{"compound": "WSSe bilayer on the AbA BcB-to-AbA CaC sliding path, upper layer Se-W-S and lower layer S-W-Se (bottom to top)", "system": "under -2% biaxial strain, stacking listed bottom to top, anions in uppercase", "method": "HSE06-D3(BJ) on r²SCAN+rVV10 geometries", "remark": "not checked against measurements", "change in the potential step ΔV = V(vacuum above) − V(vacuum below) [mV]": 53.7, "switchable 2D polarisation (half the magnitude of the change in vertical dipole per unit area) [pC/m]": 0.238}
{"compound": "bilayer of GaSe-type GaInS2 (S-In-Ga-S from the bottom) on PtSe2 sliding from AbC AccA to AbC BaaB stacking", "system": "stacking listed bottom to top, anions in uppercase, layers strained to a common in-plane lattice constant", "method": "HSE06-D3(BJ) on r²SCAN+rVV10 geometries", "remark": "not checked against measurements", "change in the potential step ΔV = V(vacuum above) − V(vacuum below) [mV]": -59.5, "switchable 2D polarisation (half the magnitude of the change in vertical dipole per unit area) [pC/m]": 0.263}